First-principles data

Compound, Symmetry, Theory, K_0 [GPa]
NiCoV4O12, P1, r²SCAN+U, 67
MgNiGa4O8, R3m, r²SCAN+U, 194
La2Ag3GaAl4, P-4m2, r²SCAN, 82
LaCuGa2Al, I-4m2, r²SCAN, 88
La2CuZn3Ga4, P-4m2, r²SCAN, 83
Mn4Ir7Ge6, Im-3m, r²SCAN, 193
Ta3VW4, P4/mmm, r²SCAN, 256
Y4Ir4Ga, C2/m, r²SCAN, 124
Ba3As2O, Pbam, r²SCAN+rVV10, 41
C3H14Cl5N, Cc, r²SCAN+rVV10, 9
BiSbTe2, P3m1, r²SCAN+rVV10, 29
Tb4FeGa12, Im-3m, r²SCAN, 84